DFT results

Q: What does PBEsol+U give for cubic ordered Sn0.5Si0.5O2 in F-43m?
A: The cell volume per atom is 22.4 Å^3/atom.

Task: estimate the LDA result for tetragonal Zr2SbN2 in I4/mmm (pressurized to 2 GPa).
Answer: cell volume per atom 16.6 Å^3/atom

Task: estimate the r2SCAN result for cubic Hg2O in Pn-3m.
Answer: cell volume per atom 23.4 Å^3/atom

Q: What does PBEsol give for ZrTi3Si4 in Pm?
A: The cell volume per atom is 15.3 Å^3/atom.

Q: What does rigid-ion Morse (force field) give for cubic ordered Ba0.5Sr0.5Zr0.5Ti0.5O3 in F-43m (-1% (001) biaxial strain)?
A: The cell volume per atom is 13.3 Å^3/atom.

Task: estimate the PBE+D3(BJ) result for trigonal AlIn2P2Sb in P3m1.
Answer: cell volume per atom 26.7 Å^3/atom

Task: estimate the SevenNet-0 (machine-learned potential) result for orthorhombic Mo2W in Fmmm.
Answer: cell volume per atom 16.1 Å^3/atom

Task: estimate the PET-OMAD-S (machine-learned potential) result for In4AlSb5 in Imm2 (at 1.5 GPa).
Answer: cell volume per atom 32.3 Å^3/atom